Simulation summary

ThPd₂H₂(112̄0) surface (P6/mmm), d_slab = 4.6 Å; r²SCAN; electron work function 4.4 eV
hcp Ru(0001) surface, d_slab = 12.9 Å; GGA-PBEsol; electron work function 5.2 eV; vs measured: work function = 5.52 eV (single crystal, (0001) face, photoemission)
ordered W₀.₅Mo₀.₅Si₂(010) surface (Pmmn), d_slab = 15.7 Å; GGA-PBE; electron work function 4.5 eV
ScAsSe₂Te (R3m), isolated sheet, 2 ML; optB88-vdW (remark: doubtful); electron work function 6.6 eV
RuNiSi₄(100) surface (C2/m), d_slab = 6.2 Å; GGA-PBE; electron work function 5.0 eV
ordered TaAs₀.₅P₀.₅(010) surface (Imm2), d_slab = 6.8 Å; GGA-PBE; electron work function 4.7 eV
ε-FeSi(001) surface (P2₁3), d_slab = 8.8 Å; optB86b-vdW (remark: doubtful); electron work function 4.8 eV
ScAu₂(100) surface (I4/mmm), d_slab = 7.0 Å; r²SCAN; electron work function 3.8 eV